First-principles data

crystal  space group  system  method  remark  result  observed
Sc2Fe3Si3  Cmcm  -  r2SCAN  -  volume 15 Å³ per atom  -
SrTiO5Te  P-1  -  r2SCAN  -  energy above competing phases 43 meV/atom  -
Ta3N2  P63/mmc  -  r2SCAN  -  density 15.54 g/cm³; energy above competing phases 158 meV/atom; cohesive energy 7.70 eV/atom; states at Fermi level 0.39 per eV per atom  -
ordered Mg0.25Zn0.75S  P-43m  -  r2SCAN  -  shear modulus 30 GPa; Young's modulus 80 GPa  -
TlRbGe2Te3  P213  spin polarisation off  r²SCAN+rVV10  -  formation energy -0.3 eV per atom  -
chalcopyrite ZnGeSb2  -  -  HSEsol  -  formation energy 0.0 eV per atom  -
AlCoMn2  P42/mnm  -  r2SCAN  -  spin polarisation of a current along its best direction 51 %; largest altermagnetic splitting 0.57 eV; mean altermagnetic splitting 0.068 eV; lead of the best altermagnetic order over the best other 55.2 meV per magnetic atom  -
CsSb (cesium monoantimonide)  P212121  -  HSE06  -  computed band gap 1.1 eV  band gap 0.8 eV
Re10W2Zr5Hf  R3m  -  r2SCAN  -  volume 18 Å³ per atom  -
La2CuTiO6  C2/c  -  HSE06  -  lead of parallel spins over the best other order -132 meV per magnetic atom  -
TiInO3  Pbca  -  r²SCAN+U  -  volume 13 Å³ per atom  -
ScLa3Ge3  Pbam  -  r2SCAN  the magnetic order is undecided  largest atomic moment 0.28 μB; magnetisation 0.04 T; size of the spin polarisation at Fermi level 0.00 %; lead of parallel spins over the best other order 1 meV per magnetic atom  -